First-principles data

crystal & symmetry & case & functional & remark & result \\
\hline
Ni8N & Fm-3m, #225 & +1.5% [001] uniaxial strain, lateral dimensions fixed & rMS-RPBEl & - & DOS near E_F (about ±0.2 eV) 1.148 states/eV per atom; degree of spin polarisation around E_F -45.87 %; max. atomic spin moment m_s 0.782 μ_B \\
eta-AuSn4 & Ccce, #68 & -1% biaxial strain parallel to (001) & DFT-PBEsol & - & DOS near E_F (about ±0.2 eV) 0.441 states/eV per atom; ΔE vs. the undeformed cell 1.611 meV per atom; average in-plane normal stress (+ tensile, − compressive) -1.085 GPa \\
WAs & P4/nmm & - & SCAN & - & DOS near E_F (about ±0.2 eV) 0.463 states/eV per atom; mean Fermi speed 6.499 10⁵ m/s \\
In5AsSb4 & R3m & +4.5% biaxial strain in the (0001) plane & r²SCAN+rVV10 & - & DOS near E_F (about ±0.2 eV) 0.059 states/eV per atom \\
CrPt6Cu & Fm-3m & at 6 GPa & MGGAC & - & DOS near E_F (about ±0.2 eV) 1.075 states/eV per atom; degree of spin polarisation around E_F 11.01 %; max. atomic spin moment m_s 3.295 μ_B \\
W2MoGa2 & P4/mbm, #127 & cell parameters taken from Ta2MoGa2 & DFT-r2SCAN & - & DOS near E_F (about ±0.2 eV) 0.664 states/eV per atom \\
NaAu5Zn & I-4m2 & on the lattice of SrAu5Zn & vdW-DF-cx & doubtful: the k-mesh, or the interpolation on it, may be too coarse & DOS near E_F (about ±0.2 eV) 0.246 states/eV per atom \\
La3BiSe2 & P-3m1, #164 & +1% biaxial strain parallel to (0001) & DFT-PBEsol & - & DOS near E_F (about ±0.2 eV) 0.492 states/eV per atom; ΔE vs. the undeformed cell 1.507 meV per atom; average in-plane normal stress (+ tensile, − compressive) 0.828 GPa \\